Simulation summary

1. YAl3N4 (space group Cm, #8), Mo_Al center, ordered-alloy cell, site 2a, N coordination number 4, mean interatomic distance to these N atoms 1.95 Å: r²SCAN nearest-neighbor Mo-N distance (charge state +3) 1.84 Å, displacement of Mo from the lattice site in charge state +3 0.03 Å, nearest-neighbor Mo-N distance (charge state +2) 1.88 Å, displacement of Mo from the lattice site in charge state +2 0.11 Å, nearest-neighbor Mo-N distance (charge state +1) 1.97 Å, displacement of Mo from the lattice site in charge state +1 0.19 Å
2. ScAl7N8 (space group Cm, #8), Mo_Sc center, ordered alloy: DD-RSH-CAM nearest-neighbor Mo-N distance (charge state +3) 1.84 Å, displacement of Mo from the lattice site in charge state +3 0.03 Å, nearest-neighbor Mo-N distance (charge state +2) 1.88 Å, displacement of Mo from the lattice site in charge state +2 0.04 Å, nearest-neighbor Mo-N distance (charge state +1) 1.95 Å, displacement of Mo from the lattice site in charge state +1 0.08 Å